Computed values

crystal, method, volume [Å³ per atom]
cubic aluminum phosphide, BEEF-vdW, 20.9